When randomly placed Si atoms on Ti sites in titanium monosilicide (TiSi) in Pnma, orthorhombic (6.2 defects per 100 lattice sites, i.e. 12% of the Ti sublattice, static lattice, directionally averaged) is calculated with PBEsol + Kubo-Greenwood (remark: not checked against measurements; may be somewhat high, as the method gives the perfect crystal a resistivity too; the host has few or slow carriers, so it may be off severalfold; many defects may have changed form on relaxing), the ρ_res is 160 μΩ·cm and the concentration-normalised residual resistivity of the defects is 26 μΩ cm per % of sites.
We ran ωB97X-D3(BJ) on gaseous NbCl5(NH3) (name: amminepentachloroniobium) and found that its shortest centre–ligand Nb–Cl bond distance is 2.249 Å, its longest centre–ligand distance r_max(Nb–Cl) is 2.320 Å, its Nb–N distance is 2.333 Å, its minimum Cl-Nb-Cl angle is 88 degrees, its θ_max(Cl–Nb–Cl) is 163 degrees and its smallest Cl–Nb–N bond angle is 80 degrees.
We ran transition-state theory on optB88-vdW//r2SCAN+rVV10 on the reaction HfCl4 → HfCl4* (between the inhibitors) at a full inhibitor layer of trimethoxy(propyl)silane (bound by Si(nPr)(OMe)3 → SiC5H13O2* + CH2O* + ½ H2; 2.0 per nm²) on bare Mo(110) slab (1.54 nm² supercell, gas pressure 10 Pa) (remark: not checked against measurements; from a constrained structure, not a true saddle; the inhibitors move aside, over an unknown barrier; the top may be a constrained point on the way into the layer; with estimated vibrations) and found that its log10 of the net turnover frequency in s⁻¹ at 150 °C, neglecting competing reactions is -1.8, its log10 of the net turnover frequency in s⁻¹ at 250 °C, neglecting competing reactions is -1.6 and its log10 of the net turnover frequency in s⁻¹ at 350 °C, neglecting competing reactions is -1.4.
We ran rev-vdW-DF2 on r2SCAN+rVV10 geometries on one H2 molecule in amorphous HfO₂ network (most favorable site in one cell, center to nearest glass atom 2.14 Å before insertion, shortest contact after insertion 2.08 Å for H–O) (remark: not checked against measurements; a learned potential made the glass; bonds of the glass change; for the intact gas, which may also react with the glass) and found that its incorporation energy relative to the isolated gas species (negative if bound) is 0.32 eV.
When the reaction Ru(C6H6)(chd)* → Ru(cyclo[CCHCHCHCHCH])(chd)* + H* on Ru(0001) precovered with 7.5 NH per nm² (1.59 nm² cell, chd: 1,3-cyclohexadiene) is calculated with harmonic transition-state theory on optB88-vdW//rev-vdW-DF2 (remark: the same calculation in rev-vdW-DF2 missed its lab check on clean surfaces' barriers; may be too fast, as any rise to the separated fragments isn't counted), the base-10 logarithm of the forward reaction rate constant in s⁻¹ at 200 °C is 2.5, the base-10 logarithm of the forward reaction rate constant in s⁻¹ at 300 °C is 4.1, the base-10 logarithm of the forward reaction rate constant in s⁻¹ at 400 °C is 5.3 and the log10 of the reactive sticking probability at 300 °C, assuming no blocking by the layer is -4.8.
When germanium (Ge) in Fd3̄m, cubic ([111] tensile test under a steady hydrostatic tensile preload of 2 GPa, otherwise free to deform, stress and strain zeroed after preloading) is calculated with r2SCAN, the true tensile stress at 15% strain is 12.2 GPa, the true tensile stress at 16% strain is 12.2 GPa, the true tensile stress at 17.5% strain is 12.2 GPa and the true tensile stress at 20% strain is 10.9 GPa.
We ran HSE06 on a Pt-for-Ga substitution in β-gallium oxide in C2/m, monoclinic (most stable configuration of each charge state) (remark: not checked against measurements) and found that its relaxation volume in charge state 0 is 6.0 Å3.
We ran HSE06 on interstitial H in amorphous In-Ga-Zn oxide (In:Ga:Zn = 4:1:1) (174-atom sample no. 7) (remark: a learned potential made the glass; not checked against measurements; the RPA puts such levels lower in energy; corrected for the glass's own relaxation) and found that its energy below the CB edge at which the formation energies of the most stable +1 site and the most stable -1 site cross (hydride only for charge -1) is -0.93 eV and its CTL (+1/-1) depth from the CBM, most stable site at each charge is -0.80 eV.